First-principles data

compound  space group  method  result
Sc$_{3}$Pd$_{4}$Cu  R$\bar{3}$m  DFT-r2SCAN  absorptive part of the interband relative permittivity at 0.5 eV 98; absorptive part of the interband relative permittivity at 0.75 eV 30; absorptive part of the interband relative permittivity at 1 eV 14; absorptive part of the interband relative permittivity at 1.25 eV 11; absorptive part of the interband relative permittivity at 1.5 eV 8.5; absorptive part of the interband relative permittivity at 2 eV 8.4
Na$_{4}$AcO$_{4}$  C2/m  DFT-r2SCAN  atomic volume 16.9 Å3/atom